{"formula": "amorphous Y2O3", "case": "reaction Y-O + NH3 → Y-NH2 + H-O of one molecule with one Y-O bond, at the bond with the lowest transition state found", "xc": "rev-vdW-DF2 on r²SCAN+rVV10 geometries", "remark": "barely checked against measurements; a learned potential made the glass; probably about 0.2 eV too low, to judge by coupled cluster on molecules; the search is unsure in glasses with a metal; the attacked bond doesn't fully break", "ΔE‡ relative to the molecule's lowest minimum beside the bond [eV]": 0.12}